Computed values

isolated Ge⁰–Re⁰ atom pair, positive sign corresponds to δ+ on Re, lowest electronic state obtained; scalar-relativistic r2SCAN; dipole moment function μ(R) at R = 1.4 Å: -0.25 D; dipole moment function μ(R) at R = 1.5 Å: -0.08 D; dipole moment function μ(R) at R = 1.6 Å: 1.21 D; dipole moment function μ(R) at R = 1.8 Å: 1.79 D; dipole moment function μ(R) at R = 2 Å: 1.97 D; dipole moment function μ(R) at R = 2.2 Å: 2.00 D
gaseous NMe3, name: trimethylamine; ωB97M-V without VV10//ωB97X-D3(BJ); μ_tot: 0.57 D; isotropic static electronic polarizability: 7.69 Å^3
gaseous FeH(CO), name: carbonylhydridoiron; ωB97M-V without VV10//ωB97X-D3(BJ); μ_tot: 1.73 D
isolated F⁰–Ne⁰ atom pair, positive sign corresponds to δ+ on Ne, lowest electronic state obtained; scalar-relativistic r2SCAN; dipole moment function μ(R) at R = 0.07 Å: 3.01 D; dipole moment function μ(R) at R = 0.1 Å: 1.32 D; dipole moment function μ(R) at R = 0.125 Å: 2.57 D; dipole moment function μ(R) at R = 0.15 Å: -0.21 D; dipole moment function μ(R) at R = 0.2 Å: -0.41 D; dipole moment function μ(R) at R = 0.25 Å: -0.47 D
gaseous Co(CH2CHCH2)(CO)3; ωB97X-D3(BJ); μ_tot: 1.75 D
gaseous TaH(OMe)4; PBE0-D3(BJ); molecular dipole: 1.57 D; HOMO level: -7.36 eV; calculated ΔE_HOMO-LUMO: 7.04 eV; E_ZPE: 459.1 kJ mol⁻¹; S°(298 K): 518 J/(mol K); harmonic ν̃ of the most intense IR band: 1193 cm⁻¹
gaseous BMe3(PH3), name: trimethyl(phosphine)boron; ωB97M-V without VV10//ωB97X-D3(BJ); μ_tot: 3.42 D
gaseous SiF3(dmp), dmp: 3-dimethylaminopropyl; PBE0-D3(BJ); molecular dipole: 5.47 D; HOMO level: -7.84 eV; calculated ΔE_HOMO-LUMO: 7.45 eV; E_ZPE: 471.7 kJ mol⁻¹; S°(298 K): 431 J/(mol K); harmonic ν̃ of the most intense IR band: 796 cm⁻¹